Calculated properties

We ran transition-state theory on HSE06-D3(BJ)//r2SCAN+rVV10 on the reaction O-H* + FeCp2 → O-Fe(C5H5)* + CpH (first ligand exchange) on α-cristobalite SiO2(101) with 4.9 single silanols per nm² (1.63 nm² cell) (remark: r2SCAN+rVV10 missed its lab check on barriers; a higher saddle may lie on the way; a spin crossing wasn't calculated; a structure isn't fully relaxed; its electronic state is in doubt; the path was followed in a higher electronic state) and found that its log10 of the rate constant of crossing the barrier in s⁻¹ (from the adsorbed state, 100 °C) is -11.1, its log10 of the rate constant of crossing the barrier in s⁻¹ (from the adsorbed state, 200 °C) is -5.9, its log10 of the rate constant of crossing the barrier in s⁻¹ (from the adsorbed state, 300 °C) is -2.5 and its log10 of the rate constant of crossing the barrier in s⁻¹ (from the adsorbed state, 400 °C) is -0.2.

When the etch step (*Ge)2(*GeH)GeF + H2O(g) → (*Ge)2GeF(OH) + *GeH2 (H2O breaking the Ge-Ge dimer bond) on H-terminated Ge(100)-(2×1) (one H per dimer atom) (simulation cell of 1.28 nm²) is calculated with transition-state theory on r2SCAN+rVV10 (remark: this method missed its lab check on barriers), the log10 of the rate constant of crossing the barrier in s⁻¹ (from the adsorbed state, 25 °C) is -7.4, the log10 of the rate constant of crossing the barrier in s⁻¹ (from the adsorbed state, 250 °C) is 0.5 and the log10 of the rate constant of crossing the barrier in s⁻¹ (from the adsorbed state, 600 °C) is 4.7.